Simulation summary

Crystal	Symmetry	Functional	DOS at E_F [per eV per atom]
orthorhombic NbWIrPt	Pmmm, No. 47	r²SCAN	0.44
trigonal Mn5S6	P-31c, No. 163	r²SCAN	0.29
orthorhombic Hf2ZrCu4Ge4	Immm, No. 71	r²SCAN	0.40
rhombohedral Mg4PtSi2	R-3m, No. 166	r²SCAN	0.38
hexagonal YNi2Ge	P6_3/mmc, No. 194	r²SCAN	0.58
orthorhombic Cu5AuZn2	Pbam, No. 55	r²SCAN	0.27
TaCo4Ir	F-43m	r²SCAN	0.87
tetragonal Ir2HfAl	P4/mmm, No. 123	r²SCAN	0.33
LaIr3Al2	P6/mmm	r²SCAN	0.58
rhombohedral Mn3PaSe6	R3, No. 146	r²SCAN	0.38
tetragonal LaNbIr2Al	I-4m2, No. 119	r²SCAN	1.23
V6GaAl	Pm-3	r²SCAN	0.91
orthorhombic MgCuAl	Cmcm, No. 63	r²SCAN	0.27
monoclinic Mg5Ag2Ga2	C2/m, No. 12	r²SCAN	0.26
orthorhombic Pd5Au6Sn	Immm, No. 71	r²SCAN	0.36
orthorhombic AuSn	Fddd, No. 70	r²SCAN	0.46
monoclinic ZrTi2Ni2Pd2As4	Pm, No. 6	r²SCAN	0.13
Ca6Co2Sn7	C2/m	r²SCAN	0.26
orthorhombic Sr2CuN	Cmcm, No. 63	r²SCAN	0.11
tetragonal DyCuSb2	P4/nmm, No. 129	r²SCAN	0.30
monoclinic BaSr8Au4	C2/m, No. 12	r²SCAN	0.67
V4Rh5In	P4/mmm	r²SCAN	0.69
monoclinic SrAuZn	C2/m, No. 12	r²SCAN	0.50
Ti2Nb4C3Sb3	C2/c	r²SCAN	0.32
monoclinic CaAgAu	C2/m, No. 12	r²SCAN	0.32
LaGeSi	Immm	r²SCAN	0.47
tetragonal La2PdAu3Ga4	P-4m2, No. 115	r²SCAN	0.49
ZrTi2Se6	C2/m	r2SCAN+rVV10	0.074
hexagonal Hf3PtAl3Ge2	P-62m, No. 189	r²SCAN	0.56
HfPt5Sb	P4/mmm	r²SCAN	0.43
tetragonal HfFe4Ni15	P4/mmm, No. 123	r²SCAN	0.57
monoclinic Sc3Mg2Zn2	C2/m, No. 12	r²SCAN	0.84